RbScZnBr3Cl3 (P1) by SevenNet-l3i5+D3(BJ) (machine-learned potential) → aggregate shear-wave velocity V_S 1.331 km s⁻¹, Debye temperature from elastic constants 142.3 K
Mg3HgS2SeTe (Cm) by PBEsol → aggregate shear-wave velocity V_S 1.816 km s⁻¹, Debye temperature from elastic constants 204.4 K
K2Ca2I5Br (Amm2, orthorhombic) by PET-OMat-S+D3(BJ) (machine-learned potential) → aggregate shear-wave velocity V_S 1.487 km s⁻¹, Debye temperature from elastic constants 147.4 K
GaAlS2Se (Cm, monoclinic) by rVV10 → aggregate shear-wave velocity V_S 2.545 km s⁻¹, Debye temperature from elastic constants 294.3 K
NaAgTe (Cmme) by PBEsol → aggregate shear-wave velocity V_S 1.221 km s⁻¹, Debye temperature from elastic constants 130.6 K
Sr3CaZn2N3Cl3 (Cm, monoclinic) by PBEsol → aggregate shear-wave velocity V_S 2.526 km s⁻¹, Debye temperature from elastic constants 313.7 K
ReCoB2 (Amm2, orthorhombic) by PBEsol → aggregate shear-wave velocity V_S 3.349 km s⁻¹, Debye temperature from elastic constants 540.0 K
Mg3Ni2Pd4Sb3 (Imm2) by MACE-MPA-0 (machine-learned potential) → aggregate shear-wave velocity V_S 1.818 km s⁻¹, Debye temperature from elastic constants 239.8 K